clean Ru(0001), adsorbed product of the step BH3 → BH2* + H*, adsorption density 0.99 nm⁻² by r²SCAN on r²SCAN+rVV10 geometries (remark: the product may have lower forms) -> work function of the adsorbate-covered surface 4.93 eV
bare Mo(110), intact adsorbed EtSH, coverage 0.89 per nm² by r²SCAN on r²SCAN+rVV10 geometries (remark: at best metastable, as a reacted form is lower) -> work function of the adsorbate-covered surface 3.75 eV
Ir(111) with a quarter monolayer of O adsorbed at fcc hollows in a (2×2) pattern, intact adsorbed HNMe2, adsorption density 0.98 nm⁻² by r²SCAN on r²SCAN+rVV10 geometries -> work function of the adsorbate-covered surface 4.57 eV
bare RuAl (110) substrate, intact adsorbed SiMe2Cl2, adsorption density 1.00 nm⁻² by r²SCAN on r²SCAN+rVV10 geometries (remark: at best metastable, as a reacted form is lower) -> work function of the adsorbate-covered surface 3.36 eV